{"compound": "Al", "space_group": "Fm-3m", "system": "randomly distributed substitutional Pt on Al sites, N_defects/N_sites = 2.9/100", "method": "r2SCAN on PBEsol geometries", "approximate percentage of the projected density of states at EF on Al atoms [%]": 88, "approximate percentage of the projected density of states at EF on Pt atoms [%]": 12}